At the r2SCAN-L level, Cd2TaNbO7 (#8) (remark: doubtful: it includes the strain energy of another functional's geometry) shows an energy of mixing from Cd2Nb2O7 and Cd2Ta2O7 in the C2/m structure of -0.389 meV/atom.